Simulation summary

Formula, Symmetry, Theory, net spin moment [Bohr magnetons per atom]
NiFeU, No. 74, r2SCAN meta-GGA, 0.2